AlBa3O6Sc (I4mm, no. 107) by DFT-PBEsol -> ΔE relative to the Cmcm configuration 42.54 meV/atom
AgCNO (P-1, no. 2) by rev-vdW-DF2 -> ΔE relative to the Cmcm configuration 9.031 meV/atom
Br2Cl2CuInTl (Cmmm, no. 65) by WC -> ΔE relative to the Cmcm configuration 0.843 meV/atom
GeHf2SiV2 (Fmm2, no. 42) by MS1 (remark: doubtful: it includes the strain energy of another functional's geometry) -> ΔE relative to the Cmcm configuration -0.729 meV/atom
BiSbY2Zr2 (I4mm, no. 107) by optB88-vdW (remark: doubtful: it includes the strain energy of another functional's geometry) -> ΔE relative to the Cmcm configuration -2.410 meV/atom